DFT results

MgHfPd₂Bi₂ in I4̄2d, hole transport
functional: HSE06+SOC
Seebeck coefficient S at T = 900 K and doping concentration 1e+18 cm⁻³: 24 μV K⁻¹
Seebeck coefficient S at T = 900 K and doping concentration 1e+19 cm⁻³: 34 μV K⁻¹
Seebeck coefficient S at T = 900 K and doping concentration 1e+20 cm⁻³: 101 μV K⁻¹
Seebeck coefficient S at T = 900 K and doping concentration 1e+21 cm⁻³: 80 μV K⁻¹